| crystal | space group | theory | calculated lowest direct bandgap [eV] | bandgap calculated with spin–orbit coupling (SOC) [eV] |
|---|---|---|---|---|
| monoclinic AgCdInS3 | Cm, monoclinic | hybrid DFT (HSE06) | 1.25 | 1.25 |